Simulation summary

| formula | space group | case | functional | remark | formation energy [eV] |
|---|---|---|---|---|---|
| In4N2PAs | P-42m, no. 111 | V_{In}^{×} center, 32-atom simulation cell, with respect to the elemental phases | r2SCAN | - | 3.23 |
| ordered InP0.125As0.75Sb0.125 | Fmm2, no. 42 | Li_{i}^{×} center, 32-atom simulation cell, with respect to the elemental phases | PBEsol | doubtful | -0.44 |
| ordered In0.2Ga0.4Al0.4N | Imm2, no. 44 | In_{Al}^{×} center, 30-atom simulation cell, with respect to the elemental phases | SevenNet-0 (machine-learned potential) | - | 3.55 |
| PdCo2Ta4Se12 | - | neutral Co-on-Se antisite (site 3 of 6) in a sheet, 38-atom cell, from the pure elements | r2SCAN | doubtful: it includes the strain energy of another functional's geometry | 3.68 |
| NaBa3Ta2O9 | P-3m1 | neutral O vacancy (next to 1 Ta), 45-atom cell, from the pure elements | PBEsol | - | -0.88 |
| Al2BP2As | P3m1, no. 156 | V_{As}^{×} center, 54-atom simulation cell, with respect to the elemental phases | PBEsol | - | 3.75 |
| ScAlNb2O8 | Cm, no. 8 | Al_{Nb}^{×} center (5-fold site), 36-atom simulation cell, with respect to the elemental phases | PBEsol | - | 4.85 |
| Ca5Au2Sn | Fmmm | neutral Sn-on-Ca antisite (site 1 of 3), 32-atom cell, from the pure elements | TM | doubtful: it includes the strain energy of another functional's geometry | -0.20 |
| Ag2GaSnSe4 | I-4, no. 82 | Ga_{Sn}^{×} center, 40-atom simulation cell, with respect to the elemental phases | r2SCAN+D3(BJ) | - | -1.28 |
| Pt2GaSi | P21/m, no. 11 | Ga_{i}^{×} center, 32-atom simulation cell, with respect to the elemental phases | r2SCAN+SOC | doubtful: it includes the strain energy of another functional's geometry | 2.67 |
| MgSb2F8 | - | V_{Sb}^{×} center in a sheet, 33-atom simulation cell, with respect to the elemental phases | r2SCAN | - | 6.11 |
| hexagonal KLiSO4 | - | V_{O}^{×} center (2-fold site), 42-atom simulation cell, with respect to the elemental phases | vdW-DF-C09 | doubtful: it includes the strain energy of another functional's geometry | 2.87 |
| WMoVSe6 | - | Mo_{Se}^{×} center (next to 2 Mo and 1 W) in a sheet, 27-atom simulation cell, with respect to the elemental phases | BEEF-vdW | doubtful: it includes the strain energy of another functional's geometry | 3.76 |
| ordered Ba0.75Sr0.25Mg2 | P3m1, no. 156 | Sr_{Ba}^{×} center (next to 1 Ba, 12 Mg and 3 Sr), 36-atom simulation cell, with respect to the elemental phases | r2SCAN | - | -0.03 |
| Ni2AuSn4 | R-3m, no. 166 | Ni_{i}^{×} center, 28-atom simulation cell, with respect to the elemental phases | PBEsol | - | 0.05 |
| Y3GaSi3 | Imm2, no. 44 | V_{Si}^{×} center (9-fold site), 35-atom simulation cell, with respect to the elemental phases | r2SCAN+SOC | doubtful: it includes the strain energy of another functional's geometry | 2.08 |